First-principles data

| Crystal | Space group | Functional | Result |
|---|---|---|---|
| LaGdAl4 | F-43m | r2SCAN meta-GGA | maximum on-site magnetic moment 7.33 μ_B; magnetization 0.70 T; magnitude of the spin polarization at the Fermi level 32 %; energy advantage of parallel spin alignment over the best alternative arrangement 18 meV per magnetic atom |
| Th(NO3)2(OH)2·2H2O | C2/c, #15 | HSE06 hybrid DFT | magnetic moment per atom 0.0 Bohr magnetons per atom |
| Bi14O20(SO4) | Cm, #8 | HSE06 hybrid DFT | calculated minimum direct energy gap 4.08 eV; calculated band gap in the presence of spin-orbit coupling 3.66 eV; crystal density 8.31 g/cc; energy relative to competing phases -18 meV/atom |
| Sb2SiTe4 | R-3m, #166 | r2SCAN meta-GGA | crystal density 5.92 g/cc; energy relative to competing phases 128 meV/atom; cohesion energy 2.70 eV atom⁻¹ |